H-covered Si(001)-2×1, with one Ge atom in the nearest like top site that isn't bonded to the site, reaction H* + H* → H2(g) (recombinative desorption) at neighbouring atoms of two dimers in one row (Si-H and Si-H), 2.36 nm² cell by transition-state theory on HSE06-D3(BJ)//r2SCAN+rVV10 (remark: r2SCAN+rVV10 missed its lab check on barriers) => log10(k/s⁻¹) at 400 °C -3.0, log10(k/s⁻¹) at 600 °C 1.0, log10(k/s⁻¹) at 800 °C 3.5, log10(k/s⁻¹) at 1000 °C 5.2
bare Cu(111), reaction Hf(NMe2)4 → C8H23HfN4* + H* (by C-H scission; Hf(NMe2)4 = tetrakis(dimethylamido)hafnium) at a full inhibitor layer of butanethiol (bound by BuSH → C4H9S* + ½ H2; 6.1 per nm²), less one molecule per cell,, 1.48 nm² cell by rev-vdW-DF2//r2SCAN+rVV10 (remark: not checked against measurements; a higher saddle may lie on the way) => energy of the transition state with respect to the separated reactants 2.43 eV, reaction barrier from the adsorbed state 3.02 eV
single Ne atom on a pristine freestanding 1H-WS2 monolayer, permeation TS by HSE06-D3(BJ) on r2SCAN+rVV10 geometries => calculated Γ-point band gap (81-atom sheet supercell) 1.38 eV
BuSH adsorbed on bare Co(0001), coverage 1.19 per nm², reacted: split into C4H9S (on Co) and H (on Co), 1 S-H bond opened by r2SCAN+rVV10 (remark: this method missed its lab check; other products may be lower) => adsorption energy of the reacted state relative to the gas-phase molecule (negative if exothermic) -2.66 eV
2-atom Ru cluster on the bare RuAl(110) surface, putative global minimum, unreacted with the surface by r2SCAN+rVV10 (remark: this method missed its lab check; the program warned about an electronic state; the slab's magnetism may be an artefact) => E_b/n relative to isolated adatoms (positive = attractive) 0.18 eV, E_detach (one atom to an isolated adatom) 0.35 eV, formation energy per metal atom (reference: bulk metal) 1.41 eV, E_bind per atom, free-atom reference (positive = stable) 5.26 eV
the reaction cyclo[CH(SiCl)CHCHCHCH]* → cyclo[CH(Si)CHCHCHCH]* + Cl* on Ni/Si-terminated NiSi(010) (axes b < a < c) by r2SCAN+rVV10//rev-vdW-DF2 (remark: the same calculation in rev-vdW-DF2 missed its lab check; the top lies below the separated reactants or products) => forward activation barrier from the adsorbed reactant 0.47 eV
Si(100)-(2×1), with one NH2 and one H on each dimer, and every NH2 on the same side of the row, etch step (*Si)2(*SiH)Si(NH2) + HCl(g) → (*Si)2SiCl(NH2) + *SiH2 (HCl breaking the Si-Si dimer bond), 1.18 nm² cell by HSE06-D3(BJ)//r2SCAN+rVV10 (remark: its k-points omit Γ, so the gap may be too wide) => calculated energy gap E_g of the thin slab with its surface states prior to the reaction 1.96 eV, vacuum-referenced highest occupied eigenvalue of the slab prior to the step -4.82 eV, energy of the lowest unoccupied state of the initial slab, referenced to vacuum -2.86 eV, calculated HOMO–LUMO gap of the thin slab at the transition state, including surface states 2.05 eV, calculated gap between the highest occupied and lowest unoccupied levels of the thin slab with adsorbed products, including surface states 2.06 eV
the reaction SiHF* → SiH* + F* on W(110) by rev-vdW-DF2 (remark: not checked against measurements) => ΔE_rxn (species adsorbed separately) 0.20 eV
surface-fluorinated α-Al2O3(0001), 15.3 F nm⁻², ligand transfer F* + Al(CH3)3 → CH3* + AlF(CH3)2, which hands CH3 to a top Al atom (originally bonded to 3 O and 3 F), surface unit cell of 1.37 nm² by r2SCAN+rVV10 (remark: not checked against measurements) => energy of adsorption before the reaction step (negative if bound) -0.40 eV, ΔE_r between separated reactants and separated products, surface in its lowest-lying structure found 0.85 eV
Si-N bond-breaking reaction in wet etching of silicon nitride (modeled as a Si(NH2)2F-NHSiH3 cluster) by aqueous OH⁻ with N(CH3)4⁺, 3 additional explicit water molecules, 1 M preassociated etchant, associative pathway by LC-ωPBE-D3(BJ)/SMD//B3LYP-D4 (remark: this method missed its lab check; in ωB97M-V/SMD it lies below a neighboring minimum, so is no barrier from that side) => ΔG‡ for Si-N bond cleavage via TS3 measured from the separated reactants at 25 °C 25.0 kJ mol⁻¹
Zr2Ag (I4/mmm, no. 139), crystal structure from r2SCAN by r2SCAN + spin-orbit coupling => (ρ₀λ)_a, constant mean free path 17.9 ×10⁻¹⁶ Ω m², product of bulk resistivity and electron mean free path for current along c, with constant mean free path 15.6 ×10⁻¹⁶ Ω m², constant-mean-free-path ρλ (harmonic mean over the three principal axes) 17.1 ×10⁻¹⁶ Ω m²
CH3C(CH2)CH3(ads) → CH3CCH3(ads) + CH2(ads) on Si-terminated t-WSi2(112) by rev-vdW-DF2 (remark: not checked against measurements; the surface itself rearranges) => ΔE_rxn (species adsorbed separately) 0.33 eV